Computed values

ordered Sn0.25Si0.625Ge0.125 (Pm, no. 6) by r²SCAN+rVV10 (remark: doubtful: it includes the strain energy of another functional's geometry) -> mixing enthalpy with respect to R3m SnGe3 and R3m SnSi3 9.324 meV per atom